First-principles data

Crystal & Space group & System & Functional & Calculated band gap [eV] \\
\hline
Ni2Mn5O12 & R-3 & - & GGA-PBE & 0.54 \\
Cs2CaThO4 & Pnnm & - & HSE06 & 4.07 \\
PdSiO2F2 & Cmcm & - & HSE06 & 3.08 \\
V2InN & P63/mmc & non-spin-polarized & r²SCAN & 0.00 \\